compound  system  theory  remark  ΔE relative to the polar Pca2_1 film [meV per formula unit]
HfO2 in the orthorhombic Pbcn structure with 6.25% Ce substitution on the cation sublattice  coherent with the (111) plane of the polar phase at +1% biaxial strain, in its own most stable orientation, one SQS supercell (Hf30Ce2O64)  HSE06 on r2SCAN+rVV10 geometries  not checked against measurements  25.3
ZrO2 with the monoclinic P21/c structure, Y acceptors on 6.25% of the cation sublattice, O-site vacancies (1.56%) providing charge compensation  coherent with the (001) plane of the polar phase at +2% biaxial strain, in its own most stable orientation, one SQS supercell (Zr30Y2O63)  HSE06 on r2SCAN+rVV10 geometries  not checked against measurements  -91.9